Calculated properties

According to r2SCAN+rVV10, rutile-phase TiO₂ with 3 substitutional Si on the Ti sublattice per 8-formula-unit supercell (one quasi-random cell, stress-free, space group P-1, the ideal rutile cell's axes a ≤ b) (remark: this method missed its lab check; functionals give different space groups; undoped rutile TiO2 comes out much too soft) has a relative contribution of the soft mode to the lattice dielectric constant along c of 0.13.

According to r2SCAN+rVV10, a bilayer of BiTeCl (Te-Bi-Cl from the bottom) on BiTeCl (Cl-Bi-Te from the bottom) in AcB CbA stacking (sites lettered from the bottom, anions in capitals) (remark: not checked against measurements) has a d_int (distance between the layers' facing atomic planes) of 3.395 Å, an ω_shear (rigid layers) of 11.5 cm⁻¹ and a wavenumber of the rigid-layer breathing mode of 23.4 cm⁻¹.

According to PBEsol+SOC + Landauer transport, O at the asymmetric 52.2° grain boundary (3 -4 0)/(2 -11 10) (Σ75) in fcc Ir (lowest arrangement found, 3.61 solute atoms per nm²) (remark: the same calculation in r2SCAN missed its lab check on pure metals' clean boundaries; the solute changed the boundary's structure) has a change in specific resistance relative to the clean grain boundary of 0.089 fΩ m², a RA product of 0.701 fΩ m², an average reflection probability R for electrons incident from the (3 4̄ 0) grain of 57.8 %, an average reflection probability R for electrons incident from the (2 1̄1 10) grain of 57.3 % and a G/A (Landauer) of 0.8213 ×10¹⁵ S/m².

At the GGA-PBEsol level, the band of the C-H stretch of CH3 bonded to N (one mode per cell) at the reacting site after the step Hf-O-H* + SiH(NMe2)3 → Hf-O-SiH(NMe2)2* + HNMe2 (earlier: HfCl4 binds at O-H and loses Cl as HCl, then H2O replaces the grafted group's Cl with OH, releasing HCl (three times)) on α-cristobalite SiO₂(101) surface with 4.9 single silanol groups per nm² (1.6 nm² cell) (remark: not checked against measurements; the product may have lower forms; rough, from few k-points) shows an IIR per cell (in-plane, x + y) of 77 km/mol.